Simulation summary

| Crystal | Space group | Case | Functional | Remark | Strain normal to the (001) plane [%] |
|---|---|---|---|---|---|
| C11b niobium disilicide | I4/mmm | biaxially strained by -0.5% in the (001) plane | LDA | - | 0.253 |
| YLuV$_2$O$_8$ | I$\bar{4}$m2 | biaxially strained by +1% in the (001) plane | PBE | - | -0.548 |
| Th$_3$Ge$_2$ | P4/mbm | biaxially strained by -0.75% in the (001) plane | r2SCAN | - | 0.679 |
| VNbCN | P4/mmm | biaxially strained by -2.4% in the (001) plane | PBEsol | - | 0.953 |
| ThSbTe | P4/nmm | +1.5% biaxial strain in the (001) plane | r2SCAN | - | -1.198 |
| In3GaTe4 | I422 | +4.5% biaxial strain in the (001) plane | PBE | - | -1.860 |
| WGeSi | I4mm | biaxially strained by +0.75% in the (001) plane | PBE | - | -0.311 |
| lead metastannate | I4/m | biaxially strained by -2% in the (001) plane | PBEsol | - | 1.402 |
| rutile tin dioxide | P4$_2$/mnm | biaxially strained by +1% in the (001) plane | LDA | - | -0.694 |
| cuprostibite (dicopper antimonide) | - | biaxially strained by -1.5% in the (001) plane | PBE | - | 1.323 |
| MoNi | P4/mmm | biaxially strained by +1.6% in the (001) plane | r2SCAN | - | -1.744 |
| Sr$_2$ZrSnO$_6$ | I4/m | biaxially strained by +1.5% in the (001) plane | r2SCAN | - | -0.863 |
| NbW2 | I4/mmm | -0.8% biaxial strain in the (001) plane | PBE | - | 0.659 |
| Pb$_2$ZrTaO$_6$ | P4/mmm | biaxially strained by -0.75% in the (001) plane | r2SCAN | - | 0.486 |
| MgCdSn2P4 | I-4 | +2% biaxial strain in the (001) plane | PBEsol | - | -2.481 |
| Li$_2$MnCoAs$_2$ | P$\bar{4}$m2 | biaxially strained by -1.2% in the (001) plane | PBE | doubtful | 0.952 |
| tetragonal potassium hexachlorostannate | P4/mnc | biaxially strained by +2.4% in the (001) plane | PBE | - | -2.075 |
| SrPbTi$_2$O$_6$ | P4/mmm | biaxially strained by +0.75% in the (001) plane | PBEsol | - | -0.510 |
| Co$_3$Pt$_2$Ni$_3$ | P$\bar{4}$m2 | biaxially strained by -0.8% in the (001) plane | LDA | - | 0.917 |
| TiGeO4 | P-421m | -0.75% biaxial strain in the (001) plane | r2SCAN | - | 0.532 |
| lanthanum niobate | I4$_1$/a | biaxially strained by +2% in the (001) plane | PBE | - | -1.708 |
| Li2TiF6 | P42/mnm | -1.5% biaxial strain in the (001) plane | PBEsol | - | 0.836 |
| β-dimolybdenum nitride | - | biaxially strained by +1% in the (001) plane | r2SCAN | - | -1.047 |
| NaAgSe | P4/nmm | biaxially strained by -1.5% in the (001) plane | LDA | - | 1.395 |